DFT-HSE06 predicts that a Ga vacancy near the interface of Al2O3 on GaN(0001) (1.6 Å into the GaN from interface 2, the N face, (000-1), of GaN against Al2O3, at a site bonded to 4 N) (remark: one site in one model; a metastable level; this method missed its lab check) has a vertical trap level above EV of GaN, charge state 0 → -1 of 1.99 eV, a relaxation energy after the vertical transition from charge 0 to -1 of 0.63 eV, a vertical trap level above EV of GaN, charge state -1 → 0 of 0.80 eV, a relaxation energy after the vertical transition from charge -1 to 0 of 0.56 eV and a ΔQ between the relaxed geometries of charge states 0 and -1 of 1.9 amu^½ Å.